Computed values

At the the study of a defect (r2SCAN+rVV10, against HSE06's band edges, with one trapped carrier's self-interaction removed) level, the point defect Zn(i) in Cl9NW2 (P21/c, monoclinic) shows a formation energy of the defect with the Fermi level at mid-gap, under growth conditions that favour it of -0.34 eV and a formation energy of the interstitial with the Fermi level at midgap, referenced to the pure element of -2.72 eV. According to the study of a defect (r2SCAN, against HSE06's band edges), the point defect Ag(Hg) in Ga4HgP4Se (R3m, rhombohedral) has a formation energy of the defect with the Fermi level at mid-gap, under growth conditions that favour it of 0.34 eV. At the the study of a defect (r2SCAN, against HSE06's band edges) level, the point defect H(i) in BaSn3O4 (barium tin oxide) (P-62c, hexagonal) shows a formation energy of the defect with the Fermi level at mid-gap, under growth conditions that favour it of 1.35 eV. According to the study of a defect (r2SCAN, against HSE06's band edges, with one trapped carrier's self-interaction removed), the point defect Ga(Hf) in HfSnS3 (hafnium tin sulfide) (Pnma, orthorhombic) has a formation energy of the defect with the Fermi level at mid-gap, under growth conditions that favour it of 0.91 eV. At the the study of a defect (r2SCAN, against HSE06's band edges) level, the point defect Cl(i) in HfTiO4 (hafnium titanium oxide) (P21212, orthorhombic) shows a formation energy of the defect with the Fermi level at mid-gap, under growth conditions that favour it of 5.47 eV and a formation energy of the interstitial with the Fermi level at midgap, referenced to the pure element of 4.27 eV. At the the study of a defect (r2SCAN, against HSE06's band edges, with one trapped carrier's self-interaction removed) level, interstitial Na in Ca2Zr3O8 (C2/m) shows a formation energy of the defect with the Fermi level at mid-gap, under growth conditions that favour it of -0.95 eV and a sodium interstitial defect formation energy relative to the pure element, with the Fermi level at midgap of -1.03 eV. According to the study of a defect (r2SCAN+rVV10, against HSE06's band edges), interstitial Cu in MgHg2CdS4 (I-42m) has a formation energy of the defect with the Fermi level at mid-gap, under growth conditions that favour it of 0.38 eV and a formation energy of the interstitial with the Fermi level at midgap, referenced to the pure element of 0.26 eV. According to the study of a defect (r2SCAN+rVV10, against HSE06's band edges), the point defect Ti(Cu) in Cu2InAlTe4 (copper indium aluminum telluride) (I-4, tetragonal) has a formation energy of the defect with the Fermi level at mid-gap, under growth conditions that favour it of 1.80 eV. At the the study of a defect (r2SCAN, against HSE06's band edges) level, the point defect Os(Ge) in AsBeGeP (Cc, monoclinic) shows a formation energy of the defect with the Fermi level at mid-gap, under growth conditions that favour it of 2.04 eV. According to the study of a defect (r2SCAN, against HSE06's band edges), the point defect Mo(Ta) in M'-O4TaY (P2/c, monoclinic) has a formation energy of the defect with the Fermi level at mid-gap, under growth conditions that favour it of -0.30 eV. According to the study of a defect (r2SCAN+rVV10, against HSE06's band edges), Bi on S's site in 1T-ZrS2 (P-3m1) has a formation energy of the defect with the Fermi level at mid-gap, under growth conditions that favour it of 1.84 eV. According to the study of a defect (r2SCAN+rVV10, against HSE06's band edges), the point defect I(Te) in Bi4S3Te3 (R3m, rhombohedral) has a formation energy of the defect with the Fermi level at mid-gap, under growth conditions that favour it of 0.06 eV. According to the study of a defect (r2SCAN+rVV10, against HSE06's band edges), the point defect As(Te) in HgBeTe2 (mercury beryllium telluride) (I-42d, tetragonal) has a formation energy of the defect with the Fermi level at mid-gap, under growth conditions that favour it of 0.06 eV. According to the study of a defect (r2SCAN+rVV10, against HSE06's band edges), the point defect K(Sb) in S3Sb16Se21 (P-1, triclinic) has a formation energy of the defect with the Fermi level at mid-gap, under growth conditions that favour it of 0.46 eV. According to the study of a defect (r2SCAN, against HSE06's band edges), the point defect H(i) in CaMg2P2 (calcium magnesium phosphide) (P-3m1, trigonal) has a formation energy of the defect with the Fermi level at mid-gap, under growth conditions that favour it of 1.69 eV. According to the study of a defect (r2SCAN+rVV10, against HSE06's band edges, with one trapped carrier's self-interaction removed), the point defect Na(Zn) in MgCd2ZnSe4 (magnesium cadmium zinc selenide) (I-4, tetragonal) has a formation energy of the defect with the Fermi level at mid-gap, under growth conditions that favour it of 0.79 eV and a formation energy of the defect on its preferred site (Fermi level at midgap, most favourable chemical potentials) of 0.79 eV.